First-principles data

compound, space group, theory, result
tetragonal CoPtGa2, #123, DFT-r2SCAN, mean Bader basin volume (Co) 12.1 Å³; mean Bader basin volume (Pt) 18.6 Å³; mean Bader basin volume (Ga) 11.2 Å³
monoclinic Fr2Na2IrO4, #12, DFT-r2SCAN, mean Bader basin volume (Fr) 35.2 Å³; mean Bader basin volume (Na) 8.5 Å³; mean Bader basin volume (Ir) 19.9 Å³; mean Bader basin volume (O) 16.0 Å³
C12H12BiCl3N2, P-1, r²SCAN+rVV10, mean Bader basin volume (N) 15.1 Å³; mean Bader basin volume (H) 6.3 Å³; mean Bader basin volume (C) 10.6 Å³; mean Bader basin volume (Bi) 20.5 Å³; mean Bader basin volume (Cl) 34.2 Å³
monoclinic Ba4CaCu2Fe4F28, #5, r²SCAN+U, mean Bader basin volume (Ba) 23.8 Å³; mean Bader basin volume (Ca) 11.3 Å³; mean Bader basin volume (Cu) 7.4 Å³; mean Bader basin volume (Fe) 7.2 Å³; mean Bader basin volume (F) 13.9 Å³
hexagonal ScAgAl, #194, DFT-r2SCAN, mean Bader basin volume (Sc) 12.0 Å³; mean Bader basin volume (Ag) 28.5 Å³; mean Bader basin volume (Al) 15.6 Å³
triclinic Sc12Os3Br16, #2, r²SCAN+rVV10, mean Bader basin volume (Sc) 11.5 Å³; mean Bader basin volume (Os) 31.2 Å³; mean Bader basin volume (Br) 37.8 Å³
cubic Cs2NaLuAt6, #225, r²SCAN+rVV10, mean Bader basin volume (Cs) 45.1 Å³; mean Bader basin volume (Na) 9.6 Å³; mean Bader basin volume (Lu) 15.8 Å³; mean Bader basin volume (At) 59.0 Å³
Y2Mg2Ru, I4/mmm, DFT-r2SCAN, mean Bader basin volume (Y) 18.1 Å³; mean Bader basin volume (Mg) 26.4 Å³; mean Bader basin volume (Ru) 30.3 Å³
tetragonal BaAu2GaGe, #129, DFT-r2SCAN, mean Bader basin volume (Ba) 25.3 Å³; mean Bader basin volume (Au) 26.3 Å³; mean Bader basin volume (Ga) 16.9 Å³; mean Bader basin volume (Ge) 19.7 Å³
CsPu2Cl11, Ibam, r²SCAN+U, mean Bader basin volume (Cs) 40.7 Å³; mean Bader basin volume (Pu) 16.8 Å³; mean Bader basin volume (Cl) 33.7 Å³
orthorhombic YPd5Al7, #44, DFT-r2SCAN, mean Bader basin volume (Y) 15.6 Å³; mean Bader basin volume (Pd) 23.8 Å³; mean Bader basin volume (Al) 10.7 Å³
monoclinic NaTiO2, #12, r²SCAN+U, mean Bader basin volume (Na) 7.7 Å³; mean Bader basin volume (Ti) 8.4 Å³; mean Bader basin volume (O) 14.0 Å³
monoclinic Ta2PtS6, #12, r²SCAN+rVV10, mean Bader basin volume (Pt) 18.9 Å³; mean Bader basin volume (Ta) 11.6 Å³; mean Bader basin volume (S) 22.2 Å³
tetragonal Y3RhIr2, #123, DFT-r2SCAN, mean Bader basin volume (Y) 13.9 Å³; mean Bader basin volume (Rh) 24.8 Å³; mean Bader basin volume (Ir) 26.6 Å³
rhombohedral Tl8TeCl6, #148, r²SCAN+rVV10, mean Bader basin volume (Tl) 31.5 Å³; mean Bader basin volume (Te) 43.3 Å³; mean Bader basin volume (Cl) 32.2 Å³
orthorhombic SrRh, #62, DFT-r2SCAN, mean Bader basin volume (Sr) 21.7 Å³; mean Bader basin volume (Rh) 33.1 Å³
hexagonal Ti4AlCO2, #194, DFT-r2SCAN, mean Bader basin volume (Ti) 9.7 Å³; mean Bader basin volume (Al) 19.7 Å³; mean Bader basin volume (C) 11.7 Å³; mean Bader basin volume (O) 10.8 Å³
monoclinic Cs2NaVO4, #11, DFT-r2SCAN, mean Bader basin volume (Cs) 33.6 Å³; mean Bader basin volume (Na) 8.5 Å³; mean Bader basin volume (V) 7.5 Å³; mean Bader basin volume (O) 17.9 Å³
triclinic C13H20ClGaN2O2, #2, r²SCAN+rVV10, mean Bader basin volume (N) 12.7 Å³; mean Bader basin volume (H) 6.5 Å³; mean Bader basin volume (Ga) 8.5 Å³; mean Bader basin volume (C) 9.1 Å³; mean Bader basin volume (O) 14.8 Å³; mean Bader basin volume (Cl) 31.9 Å³
rhombohedral LaMnPt2, #166, DFT-r2SCAN, mean Bader basin volume (La) 21.2 Å³; mean Bader basin volume (Mn) 13.0 Å³; mean Bader basin volume (Pt) 25.2 Å³
Sc2IrPt3Ge4, P-4m2, DFT-r2SCAN, mean Bader basin volume (Sc) 11.9 Å³; mean Bader basin volume (Pt) 23.1 Å³; mean Bader basin volume (Ir) 19.9 Å³; mean Bader basin volume (Ge) 14.9 Å³
Rb3LiSi4, Pnma, DFT-r2SCAN, mean Bader basin volume (Rb) 31.5 Å³; mean Bader basin volume (Li) 4.1 Å³; mean Bader basin volume (Si) 37.6 Å³
CsCl-type HoCd, -, DFT-r2SCAN, mean Bader basin volume (Ho) 19.3 Å³; mean Bader basin volume (Cd) 31.4 Å³
orthorhombic Nb3N, #62, DFT-r2SCAN, mean Bader basin volume (Nb) 16.9 Å³; mean Bader basin volume (N) 9.8 Å³
MoNi2Si3, Pmc21, DFT-r2SCAN, mean Bader basin volume (Mo) 14.6 Å³; mean Bader basin volume (Ni) 12.3 Å³; mean Bader basin volume (Si) 12.5 Å³
Nb12AuAl3, Pmmm, DFT-r2SCAN, mean Bader basin volume (Nb) 17.6 Å³; mean Bader basin volume (Au) 22.6 Å³; mean Bader basin volume (Al) 15.4 Å³
monoclinic Ni5CoSe12, #12, r²SCAN+rVV10, mean Bader basin volume (Ni) 10.3 Å³; mean Bader basin volume (Co) 10.2 Å³; mean Bader basin volume (Se) 22.8 Å³
Li16Ta2ON8, R-3, DFT-r2SCAN, mean Bader basin volume (Li) 3.1 Å³; mean Bader basin volume (Ta) 12.4 Å³; mean Bader basin volume (O) 18.9 Å³; mean Bader basin volume (N) 20.6 Å³
ZrTiAl, P63/mmc, DFT-r2SCAN, mean Bader basin volume (Zr) 17.9 Å³; mean Bader basin volume (Ti) 14.5 Å³; mean Bader basin volume (Al) 23.2 Å³
cubic CuAgAuGa, #216, DFT-r2SCAN, mean Bader basin volume (Cu) 11.9 Å³; mean Bader basin volume (Ag) 16.3 Å³; mean Bader basin volume (Au) 20.1 Å³; mean Bader basin volume (Ga) 12.9 Å³
monoclinic CsZnVCl6, #5, r²SCAN+U+rVV10, mean Bader basin volume (Cs) 38.6 Å³; mean Bader basin volume (Zn) 10.2 Å³; mean Bader basin volume (V) 9.3 Å³; mean Bader basin volume (Cl) 30.0 Å³
spinel CdCr2O4, -, r²SCAN+U, mean Bader basin volume (Cd) 16.2 Å³; mean Bader basin volume (Cr) 8.0 Å³; mean Bader basin volume (O) 12.0 Å³